LDA predicts that a rutile TiO2 supercell (8 formula units) with 1 B substituting for Ti and 1 F for O (minimum-energy configuration among those tried, relaxed to σ = 0, SG P1, ideal rutile axes a ≤ b, one domain, 0 K, constant strain) (remark: the same calculation in r2SCAN+rVV10 missed its lab check; the cell is polar, so this may be a frozen ferroelectric's response; undoped rutile TiO2 comes out much too soft) has a lowest principal value of the static dielectric constant κ of 55.9, a middle eigenvalue of the static dielectric tensor of 65.0 and a largest principal static dielectric constant of 89.9.